Simulation summary

1. tetragonal ScSr$_{2}$O$_{3}$Cl (P$\bar{4}$2$_{1}$m): the RPA on formation and cohesion (on r2SCAN's orbitals) RPA atomization energy per atom 5.57 eV/atom, formation energy from exact exchange plus RPA correlation (EXX+RPA) -3.35 eV/atom
2. orthorhombic ordered NiSb$_{0.25}$As$_{0.75}$ (Cmcm): DFT-PBEsol formation enthalpy -0.3 eV/atom